Mg$_{3}$CdTe$_{4}$ in P$\bar{4}$3m, point defect $\mathrm{Sb_{Mg}}$, an ordered alloy by DD-RSH-CAM (remark: a charge may not be stable) → most positive thermodynamically stable charge state 3 e, q$_{min}$ (lowest stable charge state) -2 e
Si(111), with one H on each top Si atom, ordered monolayer of the alkene C8H3F5 (Si-H* + R-CH=CH2 → Si-CH2CH2R*, R = pentafluorophenyl), 2.61 molecules per nm², 1 per cell by optB88-vdW on rev-vdW-DF2 geometries (remark: not checked against measurements) → reaction energy per molecule relative to the uncoated surface and gas-phase molecules (negative = favorable) -1.75 eV